Simulation summary

We ran r2SCAN on La2Pd4AuSb3 (No. 115) and found that its average Bader charge of La is 1.65 e, its average Bader charge of Pd is -0.62 e, its average Bader charge of Au is -0.53 e and its average Bader charge of Sb is -0.09 e. We ran r2SCAN on PrCo2Ga (No. 10) and found that its average Bader charge of Pr is 1.33 e, its average Bader charge of Co is -0.53 e and its average Bader charge of Ga is -0.28 e. When Mg4Zn2Ga5 (No. 10) is calculated with r2SCAN, the average Bader charge of Mg is 1.55 e, the average Bader charge of Zn is -0.85 e and the average Bader charge of Ga is -0.90 e. We ran r2SCAN on D023-VAl3 (No. 139) and found that its average Bader charge of V is 0.01 e and its average Bader charge of Al is 0.00 e. We ran r2SCAN+rVV10 on In3SnSe6 (P21/m) and found that its average Bader charge of In is 1.18 e, its average Bader charge of Sn is 1.10 e and its average Bader charge of Se is -0.78 e. We ran r2SCAN on Y2Ga9Sn (No. 123) and found that its average Bader charge of Y is 1.50 e, its average Bader charge of Ga is -0.35 e and its average Bader charge of Sn is 0.11 e. When Rb3Tl3ZnCl8 (No. 166) is calculated with r2SCAN+rVV10, the average Bader charge of Rb is 0.86 e, the average Bader charge of Tl is 0.73 e, the average Bader charge of Zn is 1.24 e and the average Bader charge of Cl is -0.75 e. We ran r2SCAN+rVV10 on Rb3PaSn2Te6 (No. 12) and found that its average Bader charge of Rb is 0.77 e, its average Bader charge of Pa is 1.91 e, its average Bader charge of Sn is 0.77 e and its average Bader charge of Te is -0.96 e. We ran r2SCAN+U on KLi3Cu4F12 (No. 12) and found that its average Bader charge of K is 0.88 e, its average Bader charge of Li is 0.93 e, its average Bader charge of Cu is 1.44 e and its average Bader charge of F is -0.78 e. When C15H10F6S2 (No. 2) is calculated with r2SCAN+rVV10, the average Bader charge of C is 0.18 e, the average Bader charge of H is 0.07 e, the average Bader charge of S is 0.28 e and the average Bader charge of F is -0.67 e. When Ca4InSnP2 (No. 38) is calculated with r2SCAN+rVV10, the average Bader charge of Ca is 1.40 e, the average Bader charge of In is -0.63 e, the average Bader charge of Sn is -0.99 e and the average Bader charge of P is -1.99 e. We ran r2SCAN on SrCa2Au2 (No. 127) and found that its average Bader charge of Sr is 0.90 e, its average Bader charge of Ca is 1.34 e and its average Bader charge of Au is -1.80 e. We ran r2SCAN on HfTi5Ru4 (P4/mmm) and found that its average Bader charge of Hf is -0.25 e, its average Bader charge of Ti is 1.27 e and its average Bader charge of Ru is -1.52 e. We ran r2SCAN+rVV10 on C14H22O4 (No. 2) and found that its average Bader charge of C is 0.25 e, its average Bader charge of H is 0.06 e and its average Bader charge of O is -1.18 e. When KC4O3SF9 (No. 2) is calculated with r2SCAN+rVV10, the average Bader charge of K is 0.91 e, the average Bader charge of C is 1.43 e, the average Bader charge of O is -1.40 e, the average Bader charge of S is 3.50 e and the average Bader charge of F is -0.66 e. When BePH (No. 12) is calculated with r2SCAN+rVV10, the average Bader charge of Be is 1.62 e, the average Bader charge of P is -1.12 e and the average Bader charge of H is -0.50 e.